hydroxylated α-cristobalite SiO2(101) (single silanols, 4.9 OH/nm²), band of the Si-O stretch of O bonded to Hf and Si (mixed with the bend of OH bonded to Hf and Si; one mode per cell) at the reacting site after the step O-HfCl3* + N2H4 → O-HfCl2(NHNH2)* + HCl (earlier: HfCl4 binds at O-H and loses Cl as HCl), 1.6 nm² per periodic cell | rev-vdW-DF2 (remark: not checked against measurements; the product may have lower forms) | IR intensity per cell with the field normal to the surface: 170 km/mol
clean Si(001)-2×1, band of the wag of GeH2 bonded to two Ge (one mode per cell) at the reacting site after the step Ge2H6(g) → Ge2H5* + H* (at the two atoms of one dimer (bare Ge and bare Ge)), 2.4 nm² cell | r2SCAN+rVV10 (remark: not checked against measurements; the product may have lower forms) | IR intensity per cell with the field normal to the surface: 4.2 km/mol